First-principles data

At the r²SCAN level, Ba$_{3}$Ga$_{4}$O$_{9}$(001) surface in P$\bar{1}$ (outermost layer Ga, subsurface 3 O, Ba and BaGaO, from the bulk band edges) shows an electron affinity of 2.13 eV.
According to HSE, the Be–F complex (BeSi–FC) in 4H-silicon carbide in P6$_{3}$mc has a transition level ε(+/−) measured from the VBM of 1.99 eV and a transition level ε(+/−) measured down from the CBM of 1.15 eV.
At the r²SCAN level, BiCa$_{6}$Pd$_{2}$ in Immm shows a volume of 29.7 Å3/atom.
According to r²SCAN with HSE06 band edges, the H interstitial (H$_{i}$) in yttrium thiophosphate in I4$_{1}$/acd has a transition level ε(+/−) measured from the VBM of 2.18 eV and a transition level ε(+/−) measured down from the CBM of 1.03 eV.
According to r²SCAN, ytterbium rhodium silicide(101) surface in I4/mmm (outermost layer Rh, subsurface Si and, on the other side, outermost layer Yb, subsurface Rh) has an average surface energy of 2.00 J/m^2 and a mean direction-averaged surface stress (tensile positive) of 0.8 N/m.
At the r²SCAN level, a configurationally random alloy of Co$_{2}$Mn$_{0.5}$V$_{0.5}$Al in Fm$\bar{3}$m shows a mixing energy per atom (ΔE$_{mix}$) of -28.5 meV atom⁻¹, a solid-solution interaction parameter W of -0.455 eV per shared site, a spin magnetisation per atom of 0.75 Bohr magnetons per atom, a calculated density of 7.10 g cm⁻³ and a departure of the cell volume from Vegard's law (positive if larger) of 0.4 %.
At the r²SCAN level, calcium hydroxychloride(11$\bar{2}$0) surface in P6$_{3}$mc (outermost layer CaOHCl, subsurface CaOHCl) shows a calculated E$_{g}$(surface) of 5.43 eV.
At the r²SCAN+rVV10 level, CuMnP$_{2}$S$_{6}$ in C2 shows a calculated band gap energy E$_{g}$ of the free-standing monolayer of 0.31 eV and a calculated monolayer direct band gap of 0.44 eV.
At the r²SCAN+U level, CaFe$_{4}$O$_{6}$ in Cmcm shows an energy above the convex hull of 22 meV atom⁻¹ and a calculated density of 5.12 g cm⁻³.
At the r²SCAN level, Fe$_{12}$Hf$_{2}$P$_{7}$(11$\bar{2}$0) surface in P$\bar{6}$ (outermost layer Fe, subsurface Fe$_{2}$P) shows a vacuum work function of 4.19 eV.
According to r²SCAN, Ca$_{2}$S$_{4}$SrY(001) surface in P2/m (outermost layer half a layer of SrCa, subsurface 2 S) has an average surface stress (f$_{xx}$ + f$_{yy}$)/2 (positive in tension) of 0.2 N/m.
According to r²SCAN, antiperovskite ClNa$_{3}$O(210) surface (outermost layer Na$_{2}$O, subsurface NaCl, from the bulk band edges) has an electron affinity of 1.37 eV.
At the r²SCAN+rVV10 with HSE06 band edges level, Eu on Sb's site in InSbS3 in Pnma shows an emission linewidth at 300 K for electron capture by the 0 charge state of 0.24 eV.
According to r²SCAN+rVV10 with HSE06 band edges, a N dopant on a Te site (NTe) in BaMgTe$_{2}$ in Pnma (site 4c at 0.13 0.25 0.75) has an emission linewidth at 300 K for electron capture by the 0 charge state of 0.41 eV.
According to HSE, Ge on the Sb site (GeSb) in GeO$_{6}$SbSc in P4$_{2}$nm (remark: further charges may be stable) has an acceptor ionization energy (0/−) of 0.67 eV and a transition level ε(0/−) measured down from the CBM of 3.12 eV.
According to r²SCAN+rVV10 with HSE06 band edges, a F dopant on a Te site (FTe) in Cd$_{4}$MgTe$_{5}$ in R3m (site 3a at 0 0 0.35, in the growth that favours it most) has an E$_{f}$(q = +1, E$_{F}$ = E$_{VBM}$) of 0.94 eV, an E$_{f}$(q = 0, E$_{F}$ = E$_{VBM}$) of 2.59 eV and an E$_{f}$(q = -1, E$_{F}$ = E$_{VBM}$) of 3.53 eV.
According to r²SCAN, Ba$_{3}$Ga$_{10}$GeO$_{20}$(110) surface in C2/m (outermost layer O, subsurface BaGa$_{2}$O$_{2}$, from the bulk band edges) has an E$_{vac}$ − E$_{VBM}$ of 6.22 eV.
At the HSE level, interstitial H in cubic Y2O3 in Ia-3 shows a metastable transition level ε(+/0) measured from the VBM of 5.18 eV, a metastable donor ionization energy (+/0) of 0.47 eV, a metastable acceptor ionization energy (0/−) of 1.79 eV and a metastable transition level ε(0/−) measured down from the CBM of 3.86 eV.
At the HSE level, a Sn monovacancy (VSn) in Ag$_{2}$BeS$_{4}$Sn in I$\bar{4}$ (remark: further charges may be stable) shows a transition level ε(2+/+) measured from the VBM of 0.57 eV, a transition level ε(2+/+) measured down from the CBM of 1.51 eV, a transition level ε(+/0) measured from the VBM of 1.11 eV, a donor ionization energy (+/0) of 0.97 eV, a transition level ε(0/2−) measured from the VBM of 1.31 eV and a transition level ε(0/2−) measured down from the CBM of 0.77 eV.
At the HSE level, BiCa$_{2}$(110) surface in I4/mmm (outermost layer half a layer of Ca, subsurface CaBi, from the bulk band edges) shows an electron affinity of 2.03 eV.
At the DD-RSH-CAM level, Zn on Ba's site in Ba2ZnMoO6 in Fm-3m shows a transition level ε(2+/0) measured from the VBM of 1.62 eV, a transition level ε(2+/0) measured down from the CBM of 2.89 eV, an acceptor ionization energy (0/−) of 3.96 eV and a transition level ε(0/−) measured down from the CBM of 0.54 eV.
According to r²SCAN with HSE06 band edges, a S monovacancy (VS) in AgBaFS in P4/nmm (remark: further charges may be stable) has a transition level ε(2+/0) measured from the VBM of 0.87 eV and a transition level ε(2+/0) measured down from the CBM of 1.66 eV.
According to r²SCAN, AlO$_{4}$V$_{2}$(101) surface in I4$_{1}$/amd (outermost layer half a layer of V, subsurface Al) has a sphere-integrated magnetic moment of the topmost vanadium atoms of 1.82 μB.
According to r²SCAN, L12 Pt$_{3}$Sn(110) surface (outermost layer half a layer of PtSn, subsurface 2 Pt) has a γ$_{surf}$ of 1.61 J/m^2.